formula & theory & remark & log10 of the forward rate constant in s⁻¹ (200 °C) & log10 of the forward rate constant in s⁻¹ (300 °C) & log10 of the forward rate constant in s⁻¹ (400 °C) & log10 of the backward rate constant in s⁻¹ (300 °C, per site at unit coverages) \\
\hline
*CHCHCC(O)CH₂CH₂CC → *CCHCC(O)CH₂CH₂CC + *H over Ir(100) & harmonic transition-state theory on optB88-vdW//rev-vdW-DF2 & the same calculation in rev-vdW-DF2 missed its lab check on barriers & 1.6 & 3.7 & 5.2 & 5.9 \\